First-principles data

kinetic Monte Carlo on the mean of r2SCAN and BEEF-vdW run on niobium (110) surface with adsorbed O from an O2 exposure of 2 × 10⁻⁶ Torr·s at 600 K finished: O_ads coverage = 0.15 ML
kinetic Monte Carlo on the mean of r2SCAN and BEEF-vdW run on tungsten (110) surface with adsorbed O from an O2 exposure of 3 × 10⁻⁶ Torr·s at 350 K finished: O_ads coverage = 0.30 ML
kinetic Monte Carlo on PET-MAD (a learned potential) run on gold (111) surface with adsorbed O from an O2 exposure of 3 × 10⁻⁶ Torr·s at 350 K finished: O_ads coverage = 0.00 ML
kinetic Monte Carlo on r2SCAN (our DFT code) run on rhenium (0001) surface with adsorbed O from an O2 exposure of 4 × 10⁻⁶ Torr·s at 400 K finished: O_ads coverage = 0.10 ML
kinetic Monte Carlo on r2SCAN (VASP) run on O adsorbed on monolayer Pt on Ir(111) after exposure to 3 L of O2 at 400 K finished: O_ads coverage = 0.00 ML
kinetic Monte Carlo on BEEF-vdW (Quantum ESPRESSO) run on rhodium (111) surface with adsorbed O from an O2 exposure of 10 × 10⁻⁶ Torr·s at 450 K finished: O_ads coverage = 0.40 ML
kinetic Monte Carlo on the mean of r2SCAN and BEEF-vdW run on oxygen on a monolayer of Pd on Au(111), after 1000 L of O2 at 200 K finished: O_ads coverage = 0.24 ML
kinetic Monte Carlo on r2SCAN (our DFT code) run on cobalt (0001) surface with adsorbed O from an O2 exposure of 10 × 10⁻⁶ Torr·s at 300 K finished: O_ads coverage = 0.26 ML
kinetic Monte Carlo on PET-MAD (a learned potential) run on oxygen on a monolayer of Pt on Ru(0001), after 30 L of O2 at 400 K finished: O_ads coverage = 0.41 ML
kinetic Monte Carlo on PET-MAD (a learned potential) run on zirconium (0001) surface with adsorbed O from an O2 exposure of 3 × 10⁻⁶ Torr·s at 600 K finished: O_ads coverage = 0.55 ML
kinetic Monte Carlo on the mean of r2SCAN and BEEF-vdW run on O adsorbed on monolayer Mo on W(110) after exposure to 3 L of O2 at 350 K finished: O_ads coverage = 0.30 ML